{"compound": "tetragonal carbon diselenide", "space_group": "No. 136", "method": "vdW-DF-cx", "mean atomic volume [Å³/atom]": 30.1}
{"compound": "tetragonal Nb3Au4", "space_group": "No. 139", "method": "DFT-r2SCAN", "mean atomic volume [Å³/atom]": 17.6}